First-principles data

| crystal | system | functional | remark | result |
|---|---|---|---|---|
| hydroxylated α-Al2O3(0001), with 15.3 bridging OH per nm² | In atom (in CH3In; bonded to C, and to 3 O of the surface) of the adsorbed product of the step O-H* + O-InMe2* → (O)2InMe* + CH4 (earlier: InMe3 binds at O-H and loses Me as CH4), coverage 0.73 per nm² | HSE06 ΔSCF on r2SCAN+rVV10 geometries | not checked against measurements; the product may have lower forms | In 3d5/2 BE shift (ref. In with 3 C neighbors in InMe3 gas) -1.89 eV |
| bare InP(110) | surface In atom (bonded to 3 P, and to N of the adsorbate; 0.3 Å below the adsorbate-free surface's top heavy atom; one of 2 alike) beside the adsorbed product of the step N2H4 → NHNH2* + H* (N2H4 dissociates at a bond to H), coverage 0.68 per nm² | HSE06 ΔSCF on r2SCAN+rVV10 geometries | its lab check passed, but had no case like this; the product may have lower forms | ΔE_B(In 3d5/2) relative to the substrate line -0.10 eV |
| bixbyite (Ia-3) In2O3 with a hydroxylated (111) face carrying bridging OH at an areal density of 3.4 nm⁻² | surface In atom (bonded to 5 O; 1.5 Å below the adsorbate-free surface's top heavy atom) beside the adsorbed product of the step O-H* + AlCl3 → O-AlCl2* + HCl, θ = 0.56 nm⁻² | PBEsol ΔSCF on r2SCAN+rVV10 geometries | its lab check passed, but had no case like this; the product may have lower forms | ΔE_B(In 3d5/2) relative to the substrate line 0.50 eV |
| pristine InAs (110) facet | surface In atom (bonded to 3 As, and to N of the adsorbate; 0.2 Å below the adsorbate-free surface's top heavy atom) beside the adsorbed product of the step SiMe3(NMe2) → SiMe3* + NMe2*, θ = 0.64 nm⁻² | r2SCAN ΔSCF on r2SCAN+rVV10 geometries | its lab check passed, but had no case like this; the product may have lower forms | ΔE_B(In 3d5/2) relative to the substrate line -0.37 eV; initial-state term of ΔE_B(In 3d5/2) relative to the substrate line -0.62 eV; In 3d5/2 XPS shift due to final-state effects, measured from the substrate's own peak 0.25 eV |